DFT results

K2In2Sb2O in C2/m | r2SCAN+rVV10 | E$_{f}$: -0.83 eV per atom
YRu$_{2}$GeP in I4mm | DFT (r2SCAN) | E$_{f}$: -0.97 eV per atom